Relaxed structures from a DFT study of Sb on Al's site at the Sb core of the 30° Shockley partial in AlSb (F-43m)

They can include metastable forms and reference structures, such as a clean host or a free molecule. Learned potentials proposed many of the starting structures, and made any amorphous part.

The defect in the dipole's cell (Al287Sb289), relaxed in r2SCAN:
576
Lattice="23.3494 -21.4254 1.0394 22.1577 21.4254 -0.9375 0 0 17.4789" pbc="T T T"
Sb 13.63 10.28 -0.396
Al 31.295 11.14 -0.332
Al 16.173 11.151 -0.257
Sb 18.744 6.685 -0.2
Sb 26.315 6.669 -0.176
Al 21.272 7.566 -0.169
Al 28.829 7.555 -0.238
Sb 21.236 10.24 -0.188
Sb 28.792 10.227 -0.243
Al 23.76 11.123 -0.185
Sb 16.191 13.828 -0.234
Al 18.73 14.706 -0.157
Al 26.274 14.685 -0.183
Sb 23.881 3.106 -0.08
Al 18.834 4.012 -0.115
Al 26.393 3.997 -0.112
Sb 23.756 13.798 -0.149
Sb 18.792 17.38 -0.068
Sb 26.294 17.358 -0.102
Al 21.33 18.285 -0.043
Sb 21.495 -0.453 0.077
Al 24.006 0.434 0.05
Al 16.581 0.451 0.08
Sb 19.135 -4.015 0.232
Al 21.649 -3.124 0.194
Sb 14.131 -0.511 0.177
Al 14.15 -3.187 0.316
Al 29.271 -3.115 0.255
Sb 31.909 -7.554 0.418
Sb 34.464 -3.909 0.416
Al 11.683 -6.862 0.502
Al 34.443 -6.612 0.523
Sb 11.709 -4.23 0.513
Sb 9.136 -7.631 0.639
Al 6.64 -3.167 0.775
Al 37.024 -3.064 0.908
Sb 6.689 -0.482 0.944
Al 4.244 0.476 1.032
Sb 44.896 -0.461 1.155
Al 42.397 0.447 1.224
Sb 4.573 3.136 1.296
Al 7.139 3.989 1.314
Sb 37.19 -0.404 1.361
Sb 7.245 6.674 1.448
Al 37.574 4.08 1.61
Sb 37.618 6.742 1.651
Al 9.789 7.561 1.685
Sb 35.069 3.259 1.806
Al 32.587 7.619 1.801
Sb 32.568 10.28 1.828
Al 12.347 11.177 1.765
Sb 14.942 6.68 1.886
Sb 30.096 6.679 1.938
Sb 17.443 10.255 1.941
Sb 10.463 -0.647 2.02
Al 30.161 4.003 2.005
Sb 22.536 6.673 2.025
Al 17.47 7.579 1.972
Al 25.056 7.559 2.011
Sb 25.018 10.232 1.996
Al 19.975 11.136 1.996
Al 27.536 11.116 1.95
Sb 19.983 13.811 2.031
Sb 27.526 13.787 1.984
Al 22.51 14.7 2.047
Sb 32.74 -0.453 2.121
Sb 12.752 2.973 2.068
Sb 20.1 3.116 2.099
Sb 27.657 3.108 2.076
Al 15.157 4.01 2.088
Al 22.618 4 2.096
Sb 22.559 17.375 2.136
Al 25.082 18.281 2.111
Sb 25.306 -0.458 2.23
Al 27.816 0.436 2.186
Al 22.907 -17.391 2.344
Sb 17.744 -0.454 2.321
Al 20.25 0.446 2.265
Sb 20.39 -18.298 2.386
Sb 22.987 -14.715 2.428
Al 25.515 -13.824 2.432
Al 22.99 -6.687 2.449
Sb 22.93 -4.014 2.385
Al 17.882 -3.127 2.421
Al 25.452 -3.128 2.386
Al 12.903 0.366 2.36
Al 17.97 -13.805 2.499
Sb 17.976 -11.135 2.531
Sb 25.543 -11.147 2.471
Al 28.075 -10.259 2.517
Al 20.492 -10.248 2.479
Sb 20.47 -7.575 2.47
Sb 28.07 -7.581 2.496
Sb 15.383 -4.042 2.52
Sb 30.563 -4.009 2.482
Al 33.09 -3.076 2.532
Al 15.424 -6.713 2.557
Al 30.602 -6.685 2.579
Al 10.409 -3.268 2.628
Al 35.054 0.72 2.615
Sb 33.164 -11.168 2.683
Al 12.935 -10.287 2.673
Sb 12.921 -7.624 2.711
Sb 35.716 -7.552 2.741
Al 7.88 -6.758 2.841
Sb 7.898 -4.095 2.904
Al 38.267 -6.697 2.98
Al 8.171 0.461 2.99
Sb 38.323 -4.02 3.068
Al 40.886 -3.142 3.165
Sb 3.073 -0.463 3.227
Al 0.581 0.457 3.291
Sb 41.147 -0.473 3.389
Al 38.65 0.4 3.497
Sb 8.547 3.093 3.471
Sb 38.795 3.102 3.744
Sb 11.093 6.59 3.882
Al 36.364 7.612 3.856
Al 11.155 3.874 3.962
Al 33.865 4.179 4.001
Sb 33.828 6.818 3.993
Al 13.619 7.551 4.032
Sb 13.617 10.247 3.973
Al 31.312 11.136 4.035
Al 28.837 7.567 4.128
Sb 28.8 10.238 4.125
Al 16.156 11.138 4.112
Sb 16.174 13.821 4.14
Sb 31.425 3.106 4.177
Sb 18.745 6.681 4.175
Sb 26.324 6.673 4.193
Al 21.271 7.568 4.204
Sb 21.241 10.243 4.183
Al 23.766 11.13 4.186
Sb 23.772 13.807 4.219
Al 18.715 14.7 4.218
Al 26.293 14.699 4.185
Al 31.521 0.41 4.331
Sb 16.38 3.107 4.298
Sb 23.887 3.11 4.293
Al 18.882 4.008 4.303
Al 26.396 3.999 4.256
Sb 18.769 17.376 4.314
Sb 26.347 17.378 4.262
Al 21.305 18.28 4.332
Sb 21.544 -0.454 4.438
Sb 29.021 -0.46 4.417
Al 24.047 0.439 4.409
Sb 24.148 -18.29 4.524
Al 26.683 -17.388 4.53
Al 16.444 0.436 4.492
Al 19.137 -17.399 4.587
Sb 26.782 -14.711 4.616
Al 21.727 -13.821 4.622
Sb 24.256 -7.579 4.642
Sb 19.154 -4.02 4.602
Sb 26.73 -4.022 4.592
Al 21.664 -3.125 4.563
Al 29.255 -3.121 4.632
Sb 19.21 -14.719 4.666
Al 29.328 -13.833 4.67
Sb 21.747 -11.144 4.66
Sb 29.36 -11.147 4.709
Al 16.719 -10.256 4.729
Al 24.271 -10.254 4.653
Sb 16.699 -7.588 4.728
Al 19.209 -6.692 4.658
Al 26.785 -6.696 4.667
Al 14.124 -3.187 4.722
Sb 13.936 -0.534 4.653
Sb 14.213 -11.158 4.825
Al 31.897 -10.247 4.843
Sb 31.915 -7.553 4.787
Sb 34.482 -3.906 4.78
Al 11.627 -6.697 4.881
Al 34.45 -6.611 4.889
Sb 11.597 -4.001 4.9
Sb 9.133 -7.623 5.011
Al 6.715 -3.153 5.128
Sb 6.981 -0.469 5.23
Al 35.113 0.719 5.23
Al 37.064 -3.098 5.256
Al 4.449 0.455 5.357
Sb 44.812 -0.463 5.549
Al 42.315 0.449 5.63
Sb 4.655 3.129 5.638
Sb 37.427 -0.473 5.709
Al 7.223 4.001 5.665
Sb 7.255 6.683 5.816
Al 37.596 4.084 5.946
Sb 37.625 6.745 6.019
Al 9.805 7.535 6.028
Sb 35.11 3.236 6.129
Al 12.344 11.173 6.128
Al 32.582 7.627 6.206
Sb 32.568 10.284 6.213
Sb 12.42 3.037 6.275
Al 30.151 4.008 6.344
Sb 14.906 6.661 6.25
Sb 30.091 6.683 6.308
Al 17.446 7.558 6.338
Sb 17.431 10.238 6.306
Al 27.536 11.11 6.322
Sb 27.649 3.109 6.448
Al 14.966 3.978 6.381
Sb 22.541 6.674 6.395
Al 25.059 7.558 6.378
Sb 25.018 10.23 6.366
Al 19.966 11.125 6.363
Sb 19.983 13.802 6.395
Sb 27.519 13.78 6.359
Al 22.511 14.697 6.41
Sb 32.962 -0.391 6.473
Sb 20.135 3.112 6.499
Al 22.643 4.003 6.483
Sb 22.568 17.373 6.491
Al 25.091 18.287 6.46
Sb 17.785 -0.463 6.64
Sb 25.274 -0.461 6.623
Al 20.282 0.442 6.608
Al 27.773 0.437 6.588
Al 22.893 -17.388 6.715
Sb 20.372 -18.297 6.759
Sb 22.984 -14.712 6.797
Al 25.512 -13.814 6.798
Sb 25.545 -11.137 6.838
Sb 20.466 -7.572 6.847
Al 22.986 -6.687 6.822
Sb 22.926 -4.015 6.763
Sb 30.589 -3.986 6.844
Al 17.892 -3.134 6.785
Al 25.446 -3.13 6.759
Al 12.683 0.417 6.848
Al 17.974 -13.8 6.865
Sb 17.975 -11.131 6.907
Al 28.08 -10.253 6.882
Al 20.49 -10.245 6.851
Sb 28.081 -7.572 6.861
Al 15.434 -6.73 6.925
Al 30.615 -6.668 6.944
Sb 15.399 -4.063 6.886
Al 33.121 -3.041 6.889
Sb 33.171 -11.189 7.042
Al 12.936 -10.292 7.01
Sb 12.926 -7.632 7.01
Sb 35.711 -7.555 7.112
Al 7.871 -6.767 7.218
Al 10.378 -3.281 7.202
Sb 7.867 -4.106 7.306
Al 38.258 -6.696 7.361
Sb 38.302 -4.016 7.465
Al 40.861 -3.134 7.547
Sb 3.12 -0.453 7.508
Al 8.007 0.487 7.545
Al 0.621 0.459 7.599
Sb 10.373 -0.665 7.822
Sb 41.048 -0.458 7.81
Sb 8.464 3.12 7.902
Al 38.544 0.475 7.957
Sb 38.77 3.149 8.125
Al 36.362 7.618 8.224
Al 33.868 4.058 8.346
Sb 11.066 6.621 8.27
Sb 13.612 10.248 8.34
Al 11.055 3.92 8.362
Sb 33.854 6.729 8.352
Al 13.605 7.554 8.401
Al 31.297 11.137 8.407
Sb 31.393 3.135 8.535
Sb 18.735 6.684 8.54
Al 28.831 7.554 8.503
Sb 28.794 10.226 8.497
Al 16.155 11.13 8.479
Sb 16.182 13.811 8.504
Al 31.609 0.473 8.617
Sb 16.281 3.114 8.602
Al 18.808 4.012 8.636
Al 26.401 3.998 8.637
Sb 26.317 6.669 8.566
Al 21.265 7.564 8.571
Sb 21.232 10.238 8.552
Al 23.758 11.123 8.555
Sb 23.755 13.798 8.59
Al 18.721 14.697 8.581
Al 26.274 14.687 8.555
Sb 26.297 17.362 8.633
Sb 29.101 -0.448 8.749
Sb 23.892 3.105 8.679
Sb 18.786 17.373 8.67
Al 21.324 18.28 8.692
Sb 21.501 -0.455 8.829
Al 24.011 0.433 8.797
Al 16.579 0.456 8.823
Sb 24.171 -18.289 8.87
Al 26.711 -17.388 8.863
Al 21.653 -3.126 8.94
Sb 14.123 -0.487 8.927
Al 19.124 -17.392 8.957
Sb 19.207 -14.714 9.035
Sb 26.782 -14.711 8.973
Al 21.724 -13.816 8.988
Al 29.324 -13.834 9.034
Sb 21.75 -11.141 9.028
Al 24.272 -10.248 9.019
Sb 24.264 -7.574 9.008
Al 19.197 -6.69 9.035
Al 26.792 -6.687 9.03
Sb 19.139 -4.015 8.984
Sb 26.743 -4.013 8.957
Al 29.27 -3.113 8.992
Sb 29.358 -11.148 9.075
Al 16.709 -10.258 9.106
Sb 16.685 -7.587 9.113
Al 14.145 -3.171 9.067
Sb 14.191 -11.137 9.198
Al 31.898 -10.257 9.198
Sb 31.911 -7.561 9.152
Al 11.687 -6.868 9.244
Sb 34.463 -3.909 9.154
Al 34.443 -6.613 9.26
Sb 11.713 -4.238 9.258
Sb 9.139 -7.634 9.377
Al 6.642 -3.153 9.502
Al 37.024 -3.065 9.647
Sb 6.689 -0.458 9.651
Al 4.238 0.485 9.762
Sb 44.888 -0.465 9.885
Al 42.39 0.446 9.957
Sb 4.588 3.144 10.021
Sb 37.19 -0.406 10.101
Al 7.157 4.018 10.069
Sb 7.227 6.697 10.2
Al 37.574 4.08 10.35
Sb 37.618 6.742 10.391
Al 9.778 7.557 10.406
Sb 35.069 3.258 10.547
Al 32.589 7.621 10.543
Al 12.342 11.174 10.497
Sb 12.423 3.078 10.634
Sb 14.911 6.681 10.615
Sb 32.57 10.281 10.569
Sb 10.427 -0.671 10.746
Al 14.959 4.005 10.745
Al 30.169 4.003 10.748
Sb 30.099 6.679 10.679
Al 17.45 7.568 10.708
Al 25.053 7.555 10.75
Sb 17.43 10.245 10.678
Sb 25.015 10.228 10.735
Al 19.964 11.128 10.734
Al 27.533 11.112 10.689
Sb 27.521 13.782 10.722
Sb 20.074 3.115 10.845
Sb 27.666 3.107 10.821
Al 22.601 3.999 10.842
Sb 22.531 6.671 10.763
Sb 19.976 13.805 10.769
Al 22.504 14.695 10.785
Al 25.074 18.276 10.842
Sb 32.741 -0.452 10.86
Al 27.821 0.435 10.928
Sb 22.552 17.371 10.872
Sb 25.312 -0.46 10.973
Al 12.809 0.449 11.036
Al 20.241 0.446 11.009
Sb 20.375 -18.299 11.11
Al 22.885 -17.386 11.053
Sb 22.936 -4.017 11.128
Al 25.456 -3.13 11.126
Sb 17.731 -0.445 11.07
Sb 22.982 -14.712 11.159
Al 17.971 -13.808 11.238
Al 25.508 -13.815 11.158
Sb 25.539 -11.139 11.203
Al 28.07 -10.251 11.244
Al 20.493 -10.249 11.219
Sb 20.474 -7.577 11.212
Sb 28.069 -7.575 11.229
Al 22.993 -6.689 11.19
Sb 30.564 -4.004 11.216
Al 17.877 -3.119 11.167
Sb 17.979 -11.139 11.274
Al 15.419 -6.7 11.305
Al 30.601 -6.679 11.307
Sb 15.373 -4.021 11.271
Al 33.091 -3.075 11.27
Sb 33.161 -11.172 11.415
Al 12.937 -10.286 11.416
Al 10.396 -3.285 11.368
Al 35.055 0.72 11.356
Sb 12.921 -7.622 11.457
Sb 35.715 -7.554 11.478
Al 7.875 -6.764 11.574
Sb 7.884 -4.103 11.633
Al 38.265 -6.7 11.718
Al 8.14 0.453 11.724
Sb 38.323 -4.022 11.806
Al 40.885 -3.144 11.903
Sb 3.06 -0.468 11.949
Al 0.569 0.454 12.018
Sb 41.149 -0.474 12.128
Al 38.652 0.4 12.235
Sb 8.451 3.089 12.248
Sb 38.797 3.101 12.483
Sb 11.066 6.633 12.627
Al 36.367 7.611 12.597
Al 11.01 3.936 12.721
Al 33.871 4.18 12.744
Sb 33.83 6.819 12.734
Sb 13.611 10.252 12.711
Al 13.608 7.559 12.77
Al 31.311 11.14 12.774
Sb 31.431 3.106 12.919
Sb 18.73 6.676 12.908
Sb 26.324 6.672 12.931
Al 21.261 7.559 12.941
Al 28.837 7.568 12.868
Sb 21.232 10.234 12.92
Sb 28.8 10.24 12.864
Al 16.153 11.138 12.852
Al 23.757 11.122 12.924
Sb 16.173 13.821 12.879
Al 26.283 14.688 12.923
Sb 16.232 3.12 12.985
Sb 23.885 3.107 13.027
Al 18.783 4.001 13.011
Al 26.395 3.999 12.994
Sb 23.763 13.798 12.957
Al 18.714 14.699 12.957
Sb 26.326 17.365 12.998
Al 24.046 0.437 13.147
Al 31.525 0.41 13.072
Sb 18.769 17.376 13.054
Al 21.305 18.28 13.072
Sb 24.1 -18.291 13.231
Al 26.613 -17.373 13.21
Sb 21.543 -0.455 13.176
Sb 29.025 -0.461 13.158
Al 16.401 0.454 13.223
Al 19.138 -17.401 13.323
Sb 26.76 -14.7 13.345
Sb 19.154 -4.019 13.341
Sb 26.733 -4.023 13.333
Al 21.665 -3.126 13.303
Sb 19.211 -14.722 13.405
Al 21.727 -13.823 13.358
Al 29.296 -13.802 13.403
Sb 21.749 -11.146 13.399
Sb 29.347 -11.123 13.442
Al 24.273 -10.256 13.392
Sb 24.259 -7.581 13.382
Al 19.211 -6.692 13.398
Al 26.788 -6.696 13.405
Al 14.089 -3.123 13.445
Al 29.258 -3.122 13.371
Sb 13.861 -0.442 13.359
Al 16.721 -10.257 13.468
Sb 16.7 -7.588 13.465
Sb 31.911 -7.537 13.516
Sb 34.484 -3.903 13.518
Sb 14.215 -11.158 13.567
Al 31.885 -10.224 13.56
Al 11.625 -6.689 13.623
Al 34.451 -6.607 13.625
Sb 11.584 -3.989 13.646
Sb 9.13 -7.617 13.749
Al 6.692 -3.182 13.857
Sb 6.94 -0.508 13.942
Al 37.066 -3.097 13.995
Al 35.116 0.719 13.971
Al 4.418 0.446 14.083
Sb 44.815 -0.463 14.289
Sb 4.5 3.127 14.327
Al 7.005 4.032 14.318
Sb 37.431 -0.472 14.449
Al 42.318 0.448 14.37
Sb 7.212 6.702 14.541
Al 37.604 4.082 14.689
Al 9.75 7.603 14.721
Sb 37.628 6.744 14.76
Sb 35.116 3.236 14.871
Al 32.581 7.63 14.945
Al 12.343 11.181 14.867
Sb 12.373 3.071 15.017
Sb 14.915 6.679 14.984
Sb 30.091 6.684 15.047
Sb 17.432 10.244 15.046
Sb 32.566 10.287 14.952
Al 30.152 4.008 15.083
Sb 22.536 6.672 15.13
Al 17.459 7.565 15.079
Al 25.056 7.556 15.115
Sb 25.016 10.228 15.104
Al 19.968 11.127 15.102
Al 27.534 11.111 15.06
Sb 19.983 13.803 15.134
Sb 27.517 13.781 15.098
Sb 32.965 -0.391 15.215
Sb 20.099 3.114 15.195
Sb 27.65 3.108 15.185
Al 14.948 4.006 15.162
Al 22.618 4 15.201
Al 22.511 14.697 15.15
Sb 22.566 17.373 15.233
Al 25.089 18.283 15.203
Al 20.266 0.445 15.335
Al 27.774 0.435 15.327
Sb 17.765 -0.456 15.361
Sb 25.275 -0.463 15.361
Sb 20.371 -18.298 15.498
Al 22.89 -17.389 15.451
Sb 22.98 -14.713 15.537
Al 25.506 -13.814 15.54
Sb 22.928 -4.018 15.501
Al 17.882 -3.128 15.514
Al 25.448 -3.132 15.499
Al 17.978 -13.804 15.605
Sb 17.979 -11.134 15.645
Sb 25.544 -11.138 15.58
Al 20.494 -10.248 15.591
Al 28.076 -10.247 15.626
Sb 20.47 -7.576 15.586
Sb 28.081 -7.568 15.604
Al 15.428 -6.716 15.649
Al 22.989 -6.69 15.563
Sb 15.384 -4.043 15.593
Sb 30.591 -3.985 15.585
Al 33.123 -3.041 15.629
Al 12.649 0.435 15.625
Al 12.935 -10.29 15.749
Sb 12.924 -7.628 15.748
Al 30.615 -6.667 15.683
Sb 33.151 -11.138 15.769
Sb 35.711 -7.548 15.851
Al 10.367 -3.254 15.947
Al 7.869 -6.763 15.957
Sb 7.86 -4.101 16.044
Al 38.26 -6.692 16.1
Sb 38.304 -4.012 16.205
Al 40.865 -3.132 16.288
Sb 3.121 -0.458 16.254
Al 7.92 0.437 16.259
Al 0.622 0.456 16.343
Sb 8.135 3.072 16.479
Sb 10.336 -0.631 16.582
Sb 41.054 -0.456 16.553
Al 38.549 0.475 16.698
Sb 38.78 3.149 16.87
Sb 11.087 6.832 16.945
Al 36.362 7.617 16.963
Al 33.867 4.058 17.085
Sb 33.854 6.729 17.091
Al 13.669 7.593 17.145
Sb 16.317 3.114 17.341
Sb 31.393 3.134 17.275
Sb 10.887 3.944 17.302
Al 31.608 0.472 17.356
Sb 29.1 -0.449 17.49
Sb 24.152 -18.291 17.619
Al 26.684 -17.391 17.617
Al 19.137 -17.394 17.706
Sb 26.776 -14.714 17.717
Al 21.728 -13.821 17.734
Sb 26.742 -4.014 17.699
Sb 19.21 -14.716 17.778
Al 29.316 -13.831 17.781
Sb 21.753 -11.144 17.77
Sb 29.354 -11.146 17.819
Al 16.708 -10.256 17.838
Al 24.276 -10.253 17.765
Sb 16.682 -7.584 17.837
Sb 24.265 -7.577 17.751
Al 19.196 -6.689 17.768
Al 26.793 -6.689 17.775
Sb 14.191 -11.138 17.935
Al 31.89 -10.248 17.948
